Simulation summary

Within RPBE, LaRh3Si2 in P6/mmm (remark: not checked against measurements; the lattice has imaginary phonons at 295 K in one or more functionals) is found to have a Fermi surface area summed over both spins of 17.1 Å⁻², a mean Fermi velocity of 7.65 ×10⁵ m/s and a density of states at the Fermi level of 0.258 states/(eV atom).

Within r²SCAN with spin–orbit coupling, Ni2Si2Zr in I4/mmm (remark: not checked against measurements) is found to have a Fermi surface area summed over both spins of 31.5 Å⁻², a mean Fermi velocity of 5.61 ×10⁵ m/s and a density of states at the Fermi level of 0.512 states/(eV atom).

bct In was studied in DFT-PBEsol (remark: not checked against measurements), where its Fermi surface area summed over both spins equals 41.8 Å⁻², its mean Fermi velocity equals 16.5 ×10⁵ m/s and its density of states at the Fermi level equals 0.410 states/(eV atom).

Within DFT-HSE06, NbAu2 in P6/mmm (remark: not checked against measurements; the lattice has imaginary phonons at 295 K in one or more functionals) is found to have a Fermi surface area summed over both spins of 16.5 Å⁻², a mean Fermi velocity of 8.99 ×10⁵ m/s and a density of states at the Fermi level of 0.224 states/(eV atom).

Within DFT-r2SCAN, half-Heusler MgNiSb (remark: not checked against measurements) is found to have a Fermi surface area summed over both spins of 29.2 Å⁻², a mean Fermi velocity of 7.41 ×10⁵ m/s and a density of states at the Fermi level of 0.472 states/(eV atom).

Within TASK, theta-NTa (remark: not checked against measurements) is found to have a Fermi surface area summed over both spins of 1.15 Å⁻², a mean Fermi velocity of 4.88 ×10⁵ m/s and a density of states at the Fermi level of 0.0231 states/(eV atom).

Within TASK, cuprostibite (Cu2Sb) (remark: not checked against measurements) is found to have a Fermi surface area summed over both spins of 26.0 Å⁻², a mean Fermi velocity of 10.6 ×10⁵ m/s and a density of states at the Fermi level of 0.254 states/(eV atom).

hexagonal Si2V was studied in DFT-HSE06 (remark: not checked against measurements), where its Fermi surface area summed over both spins equals 14.9 Å⁻², its mean Fermi velocity equals 4.10 ×10⁵ m/s and its density of states at the Fermi level equals 0.365 states/(eV atom).